Compound & Case & Theory & Remark & Result \\
\hline
crystalline germanium (Fd-3m) doped to 1.4×10²¹ cm⁻³ with substitutional vanadium (3.12 atomic percent) & periodic array of neutral dopants, at the undoped r2SCAN lattice, no spin-orbit coupling, conduction band edge taken at L & TASK on r2SCAN geometries & the same calculation in HSE06 missed its lab check; the band edge that is followed isn't the host's outermost in this method & theoretical Δ(E$_{C}$ − E$_{V}$) of the pristine host with the same density p of jellium-compensated holes 0.017 eV \\
sodium-doped ZnTe (F-43m) with a dopant concentration of 2.8×10²⁰ atoms/cm³ (1.56% of the zinc replaced) & periodic array of neutral dopants, at the undoped r2SCAN+rVV10 lattice, no spin-orbit coupling & TASK on r2SCAN geometries & the same calculation in HSE06 missed its lab check & theoretical Δ(E$_{C}$ − E$_{V}$) of the pristine host with the same density p of jellium-compensated holes 0.000 eV; shift of the absorption edge to higher energy in the dopant-free host with the same number of holes in jellium 0.199 eV; m*$_{h}$,opt of the undoped host at matched carrier density with jellium compensation 0.508 m_e; unscreened intraband plasma energy ħω_p of the undoped host cell charged with an equal number of holes in jellium 0.869 eV \\
2H-WSe2 (P63/mmc) with Br on 6.25% of the Se sites (2.0×10²¹ cm⁻³) & bulk layered crystal, periodic array of neutral dopants, at the undoped r2SCAN+rVV10 lattice, no spin-orbit coupling & r2SCAN on r2SCAN+rVV10 geometries & the same calculation in HSE06 missed its lab check & theoretical ΔE$_{g}$ (undoped host, same electron density, jellium background) -0.010 eV \\
BP (F-43m) with 3.12% of the P atoms replaced by Te (1.3×10²¹ cm⁻³) & periodic array of neutral dopants, at the undoped r2SCAN lattice, no spin-orbit coupling & r2SCAN & the same calculation in HSE06 missed its lab check & theoretical ΔE$_{g}$ (undoped host, same electron density, jellium background) -0.010 eV; optical mass m$_{opt}$ with the donors replaced by host atoms and jellium at the same free-electron count 0.413 m_e; unscreened Drude plasma energy with the dopants replaced by jellium at the same free-electron density 2.11 eV \\
beryllium-doped c-BN (F-43m) (Be on 1.56% of B sites, 1.3×10²¹ Be atoms per cm³) & periodic array of neutral dopants, at the undoped r2SCAN lattice, no spin-orbit coupling & LAK on r2SCAN geometries & the same calculation in HSE06 missed its lab check & theoretical Δ(E$_{C}$ − E$_{V}$) of the pristine host with the same density p of jellium-compensated holes 0.027 eV; m*$_{h}$,opt of the undoped host at matched carrier density with jellium compensation 0.696 m_e; unscreened intraband plasma energy ħω_p of the undoped host cell charged with an equal number of holes in jellium 1.62 eV \\
GaAlAs$_{2}$ (P-4m2) doped with silicon to 3.4×10²⁰ cm⁻³ (1.56% of the arsenic sites) & ordered alloy, periodic array of neutral dopants, at the undoped r2SCAN lattice, no spin-orbit coupling & r2SCAN & the same calculation in HSE06 missed its lab check & theoretical Δ(E$_{C}$ − E$_{V}$) of the pristine host with the same density p of jellium-compensated holes 0.007 eV; shift of the absorption edge to higher energy in the dopant-free host with the same number of holes in jellium 0.173 eV; m*$_{h}$,opt of the undoped host at matched carrier density with jellium compensation 0.469 m_e; unscreened intraband plasma energy ħω_p of the undoped host cell charged with an equal number of holes in jellium 1.00 eV \\
InN (P63mc) with Sn on 2.78% of the In sites (8.9×10²⁰ cm⁻³) & periodic array of neutral dopants, at the undoped r2SCAN lattice, no spin-orbit coupling & TASK on r2SCAN geometries & the same calculation in HSE06 missed its lab check & theoretical ΔE$_{g}$ (undoped host, same electron density, jellium background) -0.047 eV; absorption-edge blueshift for the pristine host with as many added electrons and a uniform compensating background 1.662 eV; optical mass m$_{opt}$ with the donors replaced by host atoms and jellium at the same free-electron count 0.391 m_e; unscreened Drude plasma energy with the dopants replaced by jellium at the same free-electron density 1.77 eV \\